hexagonal close-packed Re was studied in LDA+SOC, where its near-Fermi-level density of states (DOS, window half-width ≈ 0.2 eV) equals 0.728 states/eV per atom.
AuCu3-type YSn3 (Pm-3m) was studied in revPBE (remark: doubtful), where its near-Fermi-level density of states (DOS, window half-width ≈ 0.2 eV) equals 0.512 states/eV per atom.
Within RPBE, ZrNb2CN2 (I4/mmm) is found to have a near-Fermi-level density of states (DOS, window half-width ≈ 0.2 eV) of 0.395 states/eV per atom.
TaW3 (Pm-3m) (lattice fixed to that of TaCo3) was studied in r2SCAN meta-GGA, where its near-Fermi-level density of states (DOS, window half-width ≈ 0.2 eV) equals 0.938 states/eV per atom and its average v_F equals 5.165 10⁵ m/s.